At the vdW-DF-cx level, the (100) facet of SrTaIr$_2$Al [I$\bar{4}$m2] (thickness t = 6.3 Å) shows an E$_{vac}$ − E$_F$ of 3.43 eV.
At the optB88-vdW level, the (10$\bar{1}$0) facet of FeCo$_8$Ni$_3$ [P$\bar{3}$1m] (thickness t = 3.7 Å) shows an E$_{vac}$ − E$_F$ of 4.16 eV.
According to vdW-DF-cx, a thin (100)-oriented layer of LaZnAs$_2$ (~8 Å thick, indexed on the ordered crystal's axes, outermost Zn replaced by Ag) has an E$_{vac}$ − E$_F$ of 3.79 eV.
According to DFT (r2SCAN), a thin (10$\bar{1}$0)-oriented layer of CaSn$_2$ (~12 Å thick) (remark: doubtful) has an E$_{vac}$ − E$_F$ of 4.48 eV.
At the N12 level, the (110) facet of Y$_3$AgCu$_2$ [P4/mmm] (thickness t = 4.9 Å) shows an E$_{vac}$ − E$_F$ of 2.85 eV.
At the r2SCAN+SOC level, the (110) facet of MoPd$_2$Ge$_3$ [Pmc2$_1$] (thickness t = 10.0 Å) shows an E$_{vac}$ − E$_F$ of 4.71 eV.
According to TM, the (101) facet of Sc$_3$Zn$_2$In [P4/mmm] (thickness t = 9.5 Å) has an E$_{vac}$ − E$_F$ of 3.67 eV.
According to LAK, a neutral Mo vacancy (site 1 of 2) in a sheet of WMo2Se6 (27-atom cell) has an E$_{vac}$ − E$_F$ of 5.04 eV.
According to DFT (PBEsol), the (010) surface of Hf2Se3 [C2/c] (11.1 Å film) has an E$_{vac}$ − E$_F$ of 4.14 eV.
According to DFT (PBEsol), the (001) surface of Ir8Al [I4/mmm] (3.8 Å film) has an E$_{vac}$ − E$_F$ of 5.51 eV.
At the DFT (r2SCAN) level, the (10$\bar{1}$0) facet of TiRuP [P$\bar{6}$2m] (thickness t = 5.4 Å) shows an E$_{vac}$ − E$_F$ of 4.05 eV.
According to DFT (r2SCAN), the (001) facet of TaPt$_2$ [I4/mmm] (thickness t = 4.2 Å) has an E$_{vac}$ − E$_F$ of 5.41 eV.
At the hybrid DFT (HSE06) level, the (110) facet of MnCo$_3$Ga$_4$ [P4/mmm] (thickness t = 7.9 Å) (remark: doubtful) shows an E$_{vac}$ − E$_F$ of 4.25 eV.
At the DFT (PBEsol) level, a thin (100)-oriented layer of SrMnSi (~10 Å thick, indexed on the ordered crystal's axes, outermost Sr replaced by La) (remark: doubtful) shows an E$_{vac}$ − E$_F$ of 3.14 eV.
At the DFT-LDA level, the (101) facet of YPdBi$_2$ [P4/nmm] (thickness t = 8.2 Å) shows an E$_{vac}$ − E$_F$ of 4.39 eV.
According to DFT-LDA, the (110) facet of Ag$_4$Cu [P4/mmm] (thickness t = 8.1 Å) has an E$_{vac}$ − E$_F$ of 4.77 eV.